TASK gives AgCo4 [I4/m] (on the lattice of IrCo4) a magnetic moment of 1.5 μB/atom.